Calculated properties

r2SCAN+rVV10 predicts that the band of the antisymmetric C-H stretch of CH3 bonded to N (the higher in wavenumber of 2 such; 2 modes per cell) at the reacting site after the step O-H* + SiMe2(NMe2)2 → O-SiMe2(NMe2)* + HNMe2 on (101)-oriented alpha-cristobalite SiO2 with 4.9 Q3 Si-OH surface sites per nm² (1.6 nm² cell) (remark: not checked against measurements; the product may have lower forms) has an IR intensity per cell with the field normal to the surface of 1.2 km/mol.

transition-state theory on r2SCAN-D4//PBE0-D3(BJ) gives the gas-phase reaction La(Me-amd)3 + H2O → La(OH)(Me-amd)2 + HMe-amd (Me-amd: N,N'-dimethylacetamidinato) (remark: not checked against measurements; the saddle lies below the separated products; the reactants first form a complex; the barrier from the reactants' complex may be much higher; at the collision or kT/h limit) a log10 of the reaction frequency per molecule (s⁻¹) in 100 Pa of co-reactant at 200 °C of 7.0.

HISS gives oxygen vacancy (V_O) in the vicinity of the HfO2/Si(001) interface (2.6 Å into the amorphous HfO2 from interface 2, the lower (001) face of Si against HfO2, at a site bonded to 3 Hf) (remark: one site in one model; shallow levels aren't counted; a lower structure may be missing) a defect charge stable across the Si bandgap of 2 e.

r2SCAN+rVV10 gives the etch step (*N)SiF3 + CHF3(g) → *N(CHF2) + SiF4(g) (CHF3 breaking the last Si-N back bond; once the site has reacted with 2 HF) on F/NH-terminated β-Si3N4(0001) (6.0 F/nm², 6.0 NH/nm²) (1.50 nm² cell) a bond distance of the new N–C bond in the final state of 1.42 Å.

PBE0-D3(BJ)//ωB97X-D3(BJ) predicts that the gas-phase ion-pair formation e⁻ + EtCHO → C2H5⁺ + HCO⁻ + e⁻ (parent molecule: propanal) (remark: not checked against measurements) has a thermochemical onset at 0 K of 11.42 eV.

HSE06 hybrid DFT gives a native Hf interstitial in baddeleyite-type hafnium dioxide (net spin 0 μB at charge 0 and 1 μB at charge -1) (remark: such energies were too low in their lab check) a vertical defect-to-conduction-band transition energy, initial charge -1 of 1.20 eV.

r2SCAN ΔSCF gives a P–F defect pair (P_N–F_N) in wurtzite gallium(III) nitride [P63mc, No. 186] (charge +2, atom: P with 4 Ga at 2.18 to 2.23 Å, part of the defect) (remark: such values missed their lab check, which had only other elements) a P 2p core-level binding energy shift relative to substitutional P on the Ga site in charge state +2 of -5.15 eV, an initial-state term of ΔE_B(P 2p) (reference: P on the Ga site, defect charge +2) of -4.69 eV and a final-state component of the P 2p CLS (vs. P_Ga with q = +2) of -0.46 eV.

r2SCAN+rVV10 predicts that the etch step (*Si)(*SiH)2SiCl + H2O(g) → (*Si)(*SiH)SiCl(OH) + *SiH2 (H2O breaking the Si-Si chain bond) on (110)-oriented silicon in which every top surface atom carries one H atom (1.25 nm² cell) has a Si-O distance at the transition state (a bond that the reaction forms) of 1.80 Å, a Si-H distance at the transition state (a bond that the reaction forms) of 1.67 Å, a scissile O–H bond length in the transition structure of 1.37 Å, a TS bond distance of the Si–Si bond cleaved in the reaction of 2.72 Å and a transition-state imaginary frequency ν‡ (lower limit) of 956 cm-1.

r2SCAN meta-GGA gives orthorhombic Sc4NCl6 [Pbam, No. 55] (axes c < a < b) a lattice constant a of 11.734 Å, a length of lattice vector b of 11.908 Å and a lattice parameter c of 3.493 Å.

r2SCAN+rVV10 predicts that MoCl5 adsorbed on a full inhibitor layer of 3-hexyne (bound by hexyne → C6H9* + ½ H2; 3.2 per nm²), less one molecule per cell, on clean ruthenium (0001) surface (1.57 nm² cell) has a shortest chlorine–ruthenium distance, from the molecule to the surface of 2.36 Å, a shortest molybdenum–ruthenium distance, from the molecule to the surface of 2.64 Å, a Mo height of the precursor above the pristine layer's top heavy atom of -1.5 Å and a sum of the Bader net atomic charges over the adsorbed molecule of -1.21 e.

r2SCAN + T-matrix and Boltzmann transport predicts that a vacancy on O's site in alpha-Al2O3 [R-3c] (neutral, 1e20 defects/cm³, 300 K, relaxation-time approximation) (remark: this method missed its lab check; a lower structure may have been missed; this charge state may not be the stable one) has a phonon frequency at 50% thermal conductivity accumulation of 4.6 THz and a MFP below which phonons contribute 50% of the lattice thermal conductivity of 55 nm.

harmonic transition-state theory on rev-vdW-DF2 predicts that the reaction Al(CH3CH(CH2)CH3)Cl2* → AlCl2* + CH3CH(CH2)CH3* on Al/Ir-terminated IrAl(110) (remark: this method missed its lab check on barriers; an earlier saddle may be higher) has a log10 of the rate constant of the forward reaction in s⁻¹ at 200 °C of 11.8, a log10 of the rate constant of the forward reaction in s⁻¹ at 300 °C of 11.9, a log10 of the rate constant of the forward reaction in s⁻¹ at 400 °C of 12.0, a log10 of the site-normalized backward rate constant in s⁻¹ at unit coverages, 300 °C of 9.6 and a log10 of the reaction probability per gas-surface collision at 300 °C of 0.0.

r2SCAN+rVV10 gives a free-standing (001) film of 6 cation layers cut from anatase (I41/amd) TiO2 (2×2 cell, with 1 × (3 O replaced by 2 N) on each face per 57 Å² cell) (remark: not checked against measurements; the k-mesh can miss a band edge) a mean IE of the two faces of 6.67 eV, a mean electron affinity of the two faces of 4.63 eV and a theoretical electronic band gap (counting any surface states) of 2.04 eV.

r2SCAN meta-GGA gives a free-standing 1.05 nm thick (110) film of RuAl [Pm-3m] (5 atomic layers, with 7.9 O atoms/nm² adsorbed in an ordered layer on the top face) (remark: magnetic here, unlike the bulk, perhaps spuriously) a relaxed interlayer distance between layers 1 and 2 from the top of 2.179 Å, a relaxed interlayer distance between layers 2 and 3 from the top of 2.115 Å and a relaxed interlayer distance between layers 3 and 4 from the top of 2.110 Å.

r2SCAN meta-GGA gives interstitial O in monoclinic ZrO2 [P21/c] (charge +2) a Bader atomic charge at a single O site (distance to defect centre: 2.8 Å) of -1.35 e, a Bader atomic charge at a single O site (distance to defect centre: 3.0 Å) of -1.36 e, a Bader atomic charge at a single Zr site (distance to defect centre: 3.0 Å) of 2.66 e, a Bader atomic charge at a single O site (distance to defect centre: 3.1 Å) of -1.35 e, an average partial charge from Bader analysis of 2 zirconium atoms 3.1 Å away from the defect center of 2.65 e and an average partial charge from Bader analysis of 2 oxygen atoms 3.2 Å away from the defect center of -1.33 e.

rev-vdW-DF2 predicts that N(CH3)2 adsorbed on the Ir(111) surface has a q_ads (Bader) of -0.14 e, a ΔΦ upon adsorption (1 adsorbate per 1.03 nm²) of -1.00 eV and a highest harmonic wavenumber of the adsorbate of 2986 cm-1.

ωB97M-V//ωB97X-D3(BJ) gives the reactant complex of the gas-phase abstraction Ru(PhEt)(chd) + CH3 → Ru(cyclo[C(CHCH3)CHCHCHCHCH])(chd) + CH4 (doublet; PhEt: ethylbenzene, chd: 1,3-cyclohexadiene) (remark: not checked against measurements) an enthalpy minus the summed enthalpies of the isolated reactants, all at 298 K of -3.4 kJ/mol.

r2SCAN-D4//ωB97X-D3(BJ) predicts that gaseous ZrF3 (name: zirconium trifluoride) (remark: not checked against measurements) has an adiabatic ionization energy of 7.85 eV, a vertical electron affinity of 0.80 eV, an EA_adiab of 0.83 eV and a vertical detachment energy (VDE) of the anion of 0.89 eV.

r2SCAN+rVV10 gives polar o-Hf0.5Zr0.5O2 with 3.12% of the cations replaced by Ba and 1.56% of the O sites left vacant as compensation ((111) film at +2% biaxial strain, one quasi-random Zr16Hf15BaO63 cell, single domain, axis 1 the long one and 3 along the polarization as counted from fluorite) (remark: not checked against measurements) an e33 piezoelectric coefficient of -1.46 C/m², an e31 piezoelectric coefficient of -2.42 C/m², an e32 piezoelectric coefficient of -1.94 C/m², an e15 piezoelectric coefficient of -0.45 C/m² and an e24 piezoelectric coefficient of 0.57 C/m².

r2SCAN meta-GGA gives an In atom (bonded to 6 O; 2.62 Å from the defect) at an O vacancy holding two H (charge +2; as one H on metal and a hydroxyl; the missing O was bonded to 4 In; nearest metals In at 2.1 Å, In at 2.2 Å, In at 2.3 Å, In at 2.6 Å and In at 3.6 Å) in amorphous In-Ga oxide (In:Ga = 2:1) (remark: such values missed their lab check, which had only other elements; a learned potential made the glass) a ¹¹⁵In nuclear quadrupole coupling constant (C_Q) of 227 MHz and an asymmetry parameter η of the electric field gradient tensor of 0.56.

r2SCAN+rVV10 gives a V atom substituting for W in a free-standing 2H-WSe2 monolayer at +2% biaxial strain a lowest-energy charge state for a mid-gap Fermi level of -1 e.

r2SCAN meta-GGA gives V_O defect in amorphous In-Zn oxide, In/Zn = 1/3 (153-atom sample no. 6, Fermi level at the conduction band minimum, against ½O2) (remark: a learned potential made the glass; not checked against measurements; corrected for the glass's own relaxation) a sum of the lowest formation energy and the long-range migration barrier, charge +2 of 2.73 eV.

r2SCAN ΔSCF gives a Ga atom (neighbours O at 1.81, 1.84 and 1.88 Å; H at 1.59 Å; nearest metal Ga at 2.81 Å; 1.59 Å from the defect) at interstitial H (charge -1; as H on metal; nearest metals Ga at 1.6 Å, Ga at 2.1 Å, Zn at 3.3 Å, In at 3.3 Å and Ga at 3.3 Å) in InGaZnO4 in the amorphous phase (remark: not checked against measurements; a learned potential made the glass; usually not the lowest form at this charge; without the cell's charged background, about 0.2 eV higher per unit of positive charge) a Ga 2p chemical shift in binding energy, referenced to the average of all Ga sites in the defect-free film of -0.39 eV.

rev-vdW-DF2//r2SCAN+rVV10 gives the etch step (*C)3SiH + H2O(g) + H2O(g) → (*C)3Si(OH) + H2(g) + H2O(g) (H2O replacing H, with a second H2O as the proton's relay) on H-terminated 4H-SiC(0001) (one H per surface Si atom) (0.98 nm² cell) (remark: not checked against measurements; on the hexagonally stacked one of this polytype's two terraces) a pre-reaction coadsorption energy of the two molecules (negative values indicate binding) of -0.44 eV, a net energy change from isolated reactants to isolated products of -0.88 eV, a final-state energy relative to the separated reactants (products still adsorbed) of -1.17 eV and a product desorption energy (total for both gas molecules) of 0.29 eV.